First-principles data

Sr8Sb5Br (No. 82)
functional: r2SCAN+rVV10
formation energy: -1.42 eV/atom

ScNbB3 (Cmcm)
functional: r2SCAN
formation energy: -0.87 eV/atom

Ta3Ge (No. 86)
functional: r2SCAN
formation energy: -0.33 eV/atom

FeRb2F5 (No. 62)
functional: r2SCAN+U
formation energy: -2.92 eV/atom

HoLi2SbS4 (No. 10)
functional: r2SCAN
formation energy: -1.43 eV/atom

strontium zinc oxysulfide (SrZnOS) (No. 19)
functional: r2SCAN
formation energy: -2.01 eV/atom

CsTlCdF6 (Imma)
functional: r2SCAN
formation energy: -2.39 eV/atom

C8H18S2Te (No. 15)
functional: r2SCAN+rVV10
formation energy: -0.17 eV/atom

Al4Pt2Sr (No. 62)
functional: r2SCAN
formation energy: -0.84 eV/atom

KSrCu2Cl6 (P-1)
functional: r2SCAN+rVV10
formation energy: -1.62 eV/atom

In2YNaBr6 (No. 146)
functional: r2SCAN+rVV10
formation energy: -1.49 eV/atom

AgCrTeF2 (P4/mmm)
functional: r2SCAN
formation energy: -1.65 eV/atom

C12H14N4 (No. 2)
functional: r2SCAN+rVV10
formation energy: -0.05 eV/atom

NaBC6H3F5 (No. 4)
functional: r2SCAN+rVV10
formation energy: -0.72 eV/atom

In4Sc (No. 87)
functional: r2SCAN
formation energy: -0.21 eV/atom

PtIrFeV (No. 47)
functional: r2SCAN
formation energy: -0.48 eV/atom

AgPt6Pd3 (No. 164)
functional: r2SCAN
formation energy: -0.03 eV/atom

BiCe2Tl3Se6 (No. 12)
functional: r2SCAN+rVV10
formation energy: -1.22 eV/atom

Mn3LiS4F2 (No. 164)
functional: r2SCAN+rVV10
formation energy: -1.48 eV/atom

Hg2Tl2Se (R-3m)
functional: r2SCAN+rVV10
formation energy: -0.22 eV/atom

Au5PdZr6 (No. 12)
functional: r2SCAN
formation energy: -0.55 eV/atom

PaCa2Cs3S6 (No. 12)
functional: r2SCAN+rVV10
formation energy: -2.00 eV/atom

Ti4Fe7Ge6 (Im-3m)
functional: r2SCAN
formation energy: -0.28 eV/atom

Ru3Ta2Si2 (No. 160)
functional: r2SCAN
formation energy: -0.62 eV/atom

Zr3IrC (Cmcm)
functional: r2SCAN
formation energy: -0.84 eV/atom

C9H14AgN3O5 (No. 2)
functional: r2SCAN+rVV10
formation energy: -0.32 eV/atom

Tl2Pb3UTe6 (C2/m)
functional: r2SCAN+rVV10
formation energy: -0.58 eV/atom

Cr3GaS5 (No. 1)
functional: r2SCAN
formation energy: -0.89 eV/atom

NpLiNa2Cl8 (No. 10)
functional: r2SCAN+rVV10
formation energy: -1.93 eV/atom

SnIn2Pd4Ba (No. 166)
functional: r2SCAN
formation energy: -0.57 eV/atom

platinum (Pt) (No. 194)
functional: r2SCAN
formation energy: 0.04 eV/atom

MnRaS3 (No. 194)
functional: r2SCAN
formation energy: -1.46 eV/atom